DFT results

formula	system	method	remark	0 K thermochemical threshold energy [eV]
the gas-phase dissociative electron attachment e⁻ + GeH2I → GeHI + H⁻	-	B2GP-PLYP-D3(BJ)//ωB97X-D3(BJ)	not checked against measurements	1.38
electron-induced cleavage of a free W(CO)5(NH3) molecule into neutral W(CO)5, the NH3⁺ fragment ion and 2 outgoing electrons	-	ωB97M-V//ωB97X-D3(BJ)	not checked against measurements	11.50
gas-phase dissociative electron attachment e⁻ + HNsBu2 → NsBu2⁻ + H	parent molecule: di-sec-butylamine	B2GP-PLYP-D3(BJ)//ωB97X-D3(BJ)	not checked against measurements	3.02
gas-phase dissociative electron attachment e⁻ + ZnEt(nBu) → ZnEt + nBu⁻	-	r²SCAN-D4//ωB97X-D3(BJ)	not checked against measurements	2.82
the gas-phase dissociative electron attachment e⁻ + SiHF2Br → SiHF2 + Br⁻	-	B2GP-PLYP-D3(BJ)//ωB97X-D3(BJ)	not checked against measurements	0.92
WCl4(C2H4) + Cl⁻ channel of DEA to gaseous WCl5(C2H4)	-	PBE0-D3(BJ)//ωB97X-D3(BJ)	not checked against measurements; a ground state's spin is unsure	-1.03
TaO2⁻ + I dissociation channel of electron attachment to an isolated TaO2I molecule	-	ωB97M-V//ωB97X-D3(BJ)	not checked against measurements	0.87
gas-phase ion-pair formation e⁻ + MgCl(NHMe) → Mg(NHMe)⁺ + Cl⁻ + e⁻	-	ωB97M-V//ωB97X-D3(BJ)	not checked against measurements	8.25
gas-phase dissociative electron attachment e⁻ + Te(SiMe3)2 → Te(SiMe3) + SiMe3⁻	-	r²SCAN-D4//ωB97X-D3(BJ)	not checked against measurements	2.11
In(SiCl3)Cl⁺ formation from gas-phase In(SiCl3)Cl2 (e⁻ + In(SiCl3)Cl2 → In(SiCl3)Cl⁺ + Cl + 2e⁻)	-	ωB97M-V//ωB97X-D3(BJ)	not checked against measurements	10.89
the gas-phase dissociative ionization e⁻ + GeHEt3 → GeEt3 + H⁺ + 2 e⁻	-	r²SCAN-D4//ωB97X-D3(BJ)	not checked against measurements	17.09
gas-phase dissociative electron attachment e⁻ + Ru(OMe)3 → Ru(OMe)2⁻ + OCH3	-	ωB97M-V//ωB97X-D3(BJ)	not checked against measurements	1.21